DFT results

* Ti$_2$Ag [No. 139], +1.5% strain applied along the [100] axis: r²SCAN cell volume per atom 17.2 Å³ per atom